{"formula": "Sc at the bcc Mo Σ9 (221)[1-10] symmetric tilt GB", "case": "substituting on the most open Mo site, one solute atom per 0.89 nm²", "xc": "DFT-r2SCAN", "remark": "this method missed its lab check", "segregation energy from substitutional solution in bulk molybdenum (negative when the solute is bound) [eV]": -1.34}